WBi$_{6}$O$_{12}$ in R-3, mobile electrons
functional: r2SCAN + SOC
peak τ-scaled power factor σS²/τ at 300 K under the constraint abs(S) ≥ 100 μV K⁻¹: 4.3 ×10¹⁰ W/(m K² s)

Sr8V6O19 in C2
functional: r2SCAN+U and HSE06
remark: signs depend on the cell's orientation
piezoelectric coefficient e34: 0.10 C/m2
piezoelectric coefficient e36: 0.02 C/m2

GaCa$_{2}$GeN in P2$_{1}$/m, temperature: 300 K
functional: r2SCAN
50% quantile of the κ$_{L}$-weighted phonon frequency distribution for a 100 nm grain size: 66 1/cm
90% quantile of the κ$_{L}$-weighted phonon frequency distribution for a 100 nm grain size: 158 1/cm

Bi3SeS3 in P21/m
functional: r2SCAN+rVV10
computed E$_{g}$ (with SOC): 0.00 eV

SrB$_{12}$H$_{12}$ in P31c
functional: r2SCAN
maximum phonon frequency: 2611 1/cm
mean vibrational frequency: 1019 1/cm
first-moment Debye temperature: 1954 K
widest phononic band gap: 1430 1/cm
phonon zero-point energy E$_{ZP}$: 189.5 meV per atom
c$_{V}$(298 K): 0.955 J/(g K)

Ag$_{2}$BaGeSe$_{2}$S$_{2}$ in C2
functional: r2SCAN+rVV10 and r2SCAN
single-crystal elastic constant C44: 20.9 GPa
single-crystal elastic constant C55: 12.7 GPa
single-crystal elastic constant C66: 21.2 GPa
single-crystal elastic constant C15: 1.6 GPa
single-crystal elastic constant C25: -5.8 GPa
single-crystal elastic constant C35: -2.4 GPa

Ir$_{3}$CoY$_{2}$ in R-3m
functional: r2SCAN
net magnetization: 0.00 μB/atom

CaMgPd in Pnma
functional: r2SCAN
phonon energy ħω below which 50% of the resistivity ρ(77 K) arises: 10 meV